DFT results

[DFT-PBEsol] In4Al2NP5 (Pm, monoclinic): average volume per atom = 22 A^3/atom